Computed values

With DFT-r2SCAN, we obtain for Nb2V2Si3 in C2/m a mean Si-site bond distance (CN = 6) of 2.466 Å.
With DFT-r2SCAN, we obtain for CdZnSiO4 in P2/m, No. 10 a mean Si-site bond distance (CN = 6) of 1.825 Å.
With DFT-r2SCAN, we obtain for MgZnSi2P4O16 in C2/m, No. 12 a mean Si-site bond distance (CN = 6) of 1.783 Å.
With DFT-PBEsol, we obtain for CaSiP2O8 in C2/c, No. 15 a mean Si-site bond distance (CN = 6) of 1.776 Å.
Calculations on ZrSi2GeO8 in Cm, No. 8 with DFT-r2SCAN yield a mean Si-site bond distance (CN = 6) of 1.832 Å.
Calculations on Si4Se5S in C2/m, No. 12 with DFT-PBEsol yield a mean Si-site bond distance (CN = 6) of 2.527 Å.